Calculated properties

compound & symmetry & system & method & remark & result \\
\hline
NiSi & No. 62 & randomly distributed O interstitials, defect-to-lattice-site ratio 3.1:100 & GGA-PBEsol & a cell changed shape, which a film might not allow & density 6.01 g/cm³; volume change from the perfect crystal with as many sites (uncertain by 0.5 points or more) 2.5 % \\
single adatom of Cu on the Ru(0001) substrate capped with one pseudomorphic Co layer & - & - & r²SCAN+rVV10 & not checked against measurements; a lower site may have been missed; the added element's arrangement is assumed & barrier for exchange with a surface atom 0.516 eV \\